Crystal; System; Theory; Remark; Relative potential energy (reference: substrate at rest, projectile far from the surface) [eV]
F-Si(100)(2×1) with one Si-F bond on each dimer atom; one impact of a neutral 75 eV Ar atom, θ = 0°, impact point 0.1 Å from the topmost atom, F, trajectory 0.11 Å from F sitting 1.5 Å above the top and 0.60 Å from top-level Si, T = 0 K, at the instant of maximum force on the projectile; PBEsol on r²SCAN geometries; "not checked against measurements; one trajectory, not a mean"; 30.21
fluorinated monoclinic HfO2(-111), with 18.3 F per nm², after 4.6 exchanges per nm² of O for 2 F; one impact of a neutral 25 eV Ar atom, incident along the normal, on a line that passes 0.85 Å from F 2.1 Å below the top and 1.61 Å from Hf 2.9 Å below the top, slab at 0 K, at the moment of the greatest force on the projectile; RPBE on r²SCAN geometries; "not checked against measurements; one trajectory, not a mean"; 7.90